Formula  Space group  Case  Functional  Remark  Result
an extra Bi atom in amorphous La2O3  -  charge +2, mean over cells' lowest sites  r²SCAN  a learned potential made the glass; an electronic state is unsure  Bi Bader charge 1.15 e; total spin moment M_tot 1 μ_B
α-quartz SiO2(0001) with 9.7 OH per nm², all in geminal Si(OH)2 pairs  -  etch step (*O)SiF3 + HF(g) + HF(g) → *OH + HF(g) + SiF4(g) (HF breaking the last Si-O back bond, with a second HF as the proton's relay; once the site has reacted with 1 HF), cell area 1.44 nm²  rev-vdW-DF2//r²SCAN+rVV10  not checked against measurements  ΔEco-ads of the two molecules prior to reaction (negative means binding) -1.01 eV
m-HfO2  -  nearest-neighbor Nb_Hf–H_i pair, net spin moment: 1 μB for charge +1, 0 μB for charge 0, metastable defect configuration for charge +1  r²SCAN  this method missed its lab check  (0/+) donor level above the valence band 2.54 eV; (0/+) donor level below the conduction band 2.04 eV
isolated zirconium adatom at a B step on Zr(0001)  -  -  transition-state theory on RPBE with PBEsol's prefactor  the same calculation in r2SCAN+rVV10 missed its lab check on barriers; the program warned about an electronic state; the slab's magnetism may be an artefact  jump rate per path parallel to the step at its foot, 25 °C 1.8e+08 s⁻¹; jump rate per path parallel to the step at its foot, 100 °C 1.1e+09 s⁻¹; jump rate per path parallel to the step at its foot, 250 °C 9.7e+09 s⁻¹; jump rate per path parallel to the step at its foot, 400 °C 3.1e+10 s⁻¹
bare rutile SnO2(110)  -  ordered monolayer of the thiol C12H23F3S (R-SH → RS* + H*, R = 12,12,12-trifluorododecyl, H* on a surface anion), 4.66 molecules/nm², 2 per cell  rev-vdW-DF2  this kind of calculation missed its lab check; sensitive to the slab's thickness; such changes were mostly too negative; may be far off, as the layer closes the slab's gap  vacuum level shift ΔE_vac on coating, excluding band bending -0.67 eV
N on O's site near the interface of amorphous HfO2 on amorphous InGa3Zn2O8  -  0.1 Å into the amorphous InGa3Zn2O8 from interface 1, at a site bonded to 2 Hf + 1 In, Fermi level at the VBM of amorphous InGa3Zn2O8, against N2 molecules and O2 molecules  HISS  one site in one model; includes a wider rearrangement of the stack; not converged with the cell's size; not checked against measurements  E_f (q = +5) -11.29 eV; E_f (q = +4) -8.97 eV; E_f (q = +3) -5.91 eV; E_f (q = +2) -2.43 eV; E_f (q = -1) 7.79 eV
clean α-Al2O3(0001) surface  -  ligand transfer O* + Hacnac → O-H* + acnac* (acnac = 4-iminopent-2-en-2-olate), which hands acnac to a top Al atom (originally bonded to 3 O), cell area 1.37 nm²  RPBE//r²SCAN+rVV10  not checked against measurements  activation energy Ea, referenced to the adsorbed state 0.65 eV; ETS relative to the separated reactants -0.51 eV; transition-state energy relative to the final state, ETS − EFS 0.99 eV
near-interface V_O for SiO2 on the polar c-plane faces of 4H-SiC  -  3.1 Å into the amorphous SiO2 from interface 1, the Si face, (0001), of 4H-SiC against SiO2, total charge +1, reaction: Si-H-Si → Si-Si + H on a nearby anion  HISS  one path at one site in one model; not checked against measurements  activation energy of the forward reaction 2.60 eV; back-reaction barrier, Eb,rev 2.33 eV; energy of reaction (final minus initial state) 0.27 eV
AlN  -  point defect W_Al, charge 0, spin 3/2, about Cs symmetry, nucleus: W with 4 N at 2.00 to 2.18 Å, part of the defect and with the most spin  HSE06  transition-metal guests' couplings missed their lab check; the ground state is unsure; much of the isotropic part may be the PAW potential's error; the PAW potential made test molecules' isotropic parts too large; the orbital term is left out, and may be large; the isotropic part lacks core polarization; in a test radical the isotropic part was over 25% off the all-electron value  isotropic hyperfine parameter a for ¹⁸³W -24.6 MHz
bare Ru(0001) slab  -  one impact of a neutral 25 eV Ar atom, 0 K slab, normal-incidence trajectory whose line lies 0.77 Å from one Ru at the top and 1.30 Å from another Ru 2.0 Å under the top  r²SCAN molecular dynamics  not checked against measurements; one trajectory, not a mean  substrate broken-bond count (final state) 0.00
amorphous multicomponent oxide with In, Ga and Zn cations in a mole ratio of 1:4:1  -  O atom (bonded to 3 Ga at 1.79 to 1.95 Å), quenched sample no. 4, free of defects  r²SCAN with semicore states  such values missed their lab check; a learned potential made the glass  ¹⁷O QCC (C_Q) 5.18 MHz
bare W(110)  -  surface W atom (bonded to H and 10 W, and to Si of the adsorbate; level with the adsorbate-free surface's top heavy atom; one of 2 alike) beside the adsorbed product of the step SiH2* → SiH* + H* (earlier: SiH4 dissociates at its bond to H, then the fragment gives H to the face), coverage 0.88 per nm²  r²SCAN ΔSCF on r²SCAN+rVV10 geometries  its lab check passed, but had no case like this; the product may have lower forms  W 4f7/2 core-level binding energy relative to EF (calibrated against one experimental peak) 31.13 eV; W 4f7/2 relative binding energy (substrate line set to zero) -0.26 eV; initial-state contribution to the W 4f7/2 core-level shift relative to the substrate peak -0.13 eV; final-state term of ΔEB(W 4f7/2) relative to the substrate peak -0.13 eV
non-crystalline InGaZnO4 formed by cooling at 3 kelvin per picosecond  -  In atom (bonded to 6 O at 2.12 to 2.24 Å), quenched sample no. 6, free of defects  r²SCAN with semicore states  such values missed their lab check, which had only other elements; a learned potential made the glass; the sign means little, as η is near 1  ¹¹⁵In nuclear quadrupole coupling constant (C_Q) 99 MHz
O on N's site with added H near the interface of Al2O3 on Al0.25Ga0.75N(0001)  -  3.6 Å into the Al0.25Ga0.75N from interface 1, the Ga face, (0001), of Al0.25Ga0.75N against Al2O3  HISS  one site in one model; a metastable level in HSE06; the passivant doesn't stay bonded at the defect; the same calculation in HSE06 missed its lab check  trap energy ET − EV for the +2/+1 transition, with respect to the Al0.25Ga0.75N valence band 3.98 eV; trap energy ET − EV for the +1/0 transition, with respect to the Al0.25Ga0.75N valence band 1.47 eV
amorphous multicomponent oxide with In, Ga and Zn cations in a mole ratio of 4:1:1  -  In atom (with a share of the trapped electrons; neighbours O at 2.16, 2.18, 2.19 and 2.27 Å; nearest metal In at 2.83 Å; 2.3 Å from the defect) at an O vacancy holding one H (charge -1; as H on metal; the missing O was bonded to 3 In and 1 Zn; nearest metals In at 1.9 Å, Zn at 2.2 Å, In at 2.3 Å, In at 2.5 Å and Ga at 3.2 Å)  r²SCAN ΔSCF  not checked against measurements; a learned potential made the glass; it may ionize in a larger cell; metals trap two of the electrons, and in HSE06 such forms are almost never as stable as charge +1; without the cell's charged background, about 0.2 eV higher per unit of positive charge  EB(In 3d) − ⟨EB(In 3d, defect-free film)⟩ -0.58 eV
O vacancy in the near-interface region of crystalline monoclinic ZrO2(001) on amorphous SiO2  -  0.5 Å into monoclinic ZrO2 from interface 2, site bonded to 1 Si + 2 Zr  TASK  one site in one model; shallow levels aren't counted; a nearby site is lower; a lower state of another sort isn't counted  favoured charge state with the Fermi level at the valence band edge of monoclinic ZrO2 2 e; most stable charge state with the Fermi level at the conduction-band minimum of monoclinic ZrO2 0.00 e
pristine In0.5Ga0.5As (110) facet  -  surface Ga atom (bonded to 3 As, and to Cl of the adsorbate; 0.6 Å below the adsorbate-free surface's top heavy atom) beside intact adsorbed HfCl4, adsorbed at a surface density of 0.69 × 10¹⁴ per cm²  HSE06 ΔSCF on r²SCAN+rVV10 geometries  its lab check passed, but had no case like this; the alloy is an ordered stand-in; its calibration, in a metal, may not carry over  Ga 2p3/2 binding energy (referenced to the vacuum level of the adsorbate-free surface, calibrated to one measured line) 1121.88 eV
reactant complex (RC) for the abstraction Ta(CH3)3Cl2(g) + GeH3(g) → Ta(CH3)3Cl(g) + GeH3Cl(g)  -  S = 1/2  PW6B95-D3(BJ)//ωB97X-D3(BJ)  not checked against measurements; strong spin-orbit coupling is left out  H_rel (298 K, separated reactants as zero) -16.8 kJ/mol
clean (110) facet of GaAs  -  etch step *GaBr + HBr(g) → *GaBr-Br + H (on 1 As), where Br is shared with Ga (HBr splitting its H-Br bond; once the site has reacted with 1 HBr), in-plane cell area of 1.35 nm²  RPBE//r²SCAN+rVV10  not checked against measurements  E_ads = E(surface + reactant) − E(surface) − E(reactant) -0.15 eV; reaction energy ΔEr (product relative to isolated reactants) -0.19 eV
amorphous Ga2O3  -  O atom (bonded to 3 Ga; 2.08 Å from the defect) at an O vacancy with one H 2.1 Å away (charge -1; as H on metal; the missing O was bonded to 3 Ga; the metals nearest to the vacant site are Ga at 1.4 Å, Ga at 1.6 Å, Ga at 2.2 Å, Ga at 3.2 Å and Ga at 3.6 Å)  r²SCAN  such values missed their lab check; a learned potential made the glass; metals trap two of the electrons  ¹⁷O QCC (C_Q) 6.48 MHz; EFG asymmetry parameter η 0.51
bare hexagonal La2O3(0001)  -  ordered monolayer of the carboxylic acid C13H26O2 (R-COOH → RCOO* + H*, R = dodecyl, H* on a surface anion), 4.99 molecules per nm², 2 per cell  rev-vdW-DF2  this kind of calculation missed its lab check; such tilts were far too large; includes a rearrangement of the surface  mean polar angle of the tail axes w.r.t. the surface normal 41 °
rutile GeO2  P42/mnm  Ru on Ge's site, charge +1, spin 3/2, about D2h symmetry, nucleus: Ge with 6 O at 1.85 to 1.91 Å, 2.93 Å from the atom with the most spin, mean of 2 alike  HSE06  the isotropic part lacks core polarization  ⁷³Ge principal hyperfine coupling constant of smallest magnitude -6.79 MHz; ⁷³Ge A-tensor principal component (second largest in magnitude) -6.80 MHz; principal ⁷³Ge HFCC of greatest magnitude -8.00 MHz
Ge(100)-(2×1), with one H on each dimer atom  -  reaction Ge-H* + ZnEt2 → Ge-Et* + ZnHEt (ligand's swap with surface hydrogen), 1.28 nm² cell  ωB97M-V//r²SCAN+rVV10  not checked against measurements  adsorption energy before reaction, E(adsorbed) − E(separated) -0.61 eV; net reaction energy including product desorption, from separated reactants to separated products -0.27 eV; energy change from the separated reactants to the separated products, at the energetically preferred site found -0.34 eV; reaction energy to the adsorbed product state, referenced to the separated reactants, before desorption -0.77 eV; desorption energy of the volatile product 0.50 eV
single arsenic vacancy near the interface of fully strained Al0.25Ga0.75As on (001)-oriented GaAs  -  d_int = 5.0 Å in Al0.25Ga0.75As (interface #1), 1NN shell: 1 Al, 3 Ga  HSE06  one site in one model; includes a wider rearrangement of the stack; this method missed its lab check  trap energy ET − EV for the +1/-1 transition, with respect to the GaAs valence band 0.67 eV; (+1/-1) charge transition level below the CBM of GaAs 0.58 eV; trap energy ET − EV for the +1/-1 transition, with respect to the Al0.25Ga0.75As valence band 0.80 eV; (+1/-1) charge transition level below the CBM of Al0.25Ga0.75As 0.77 eV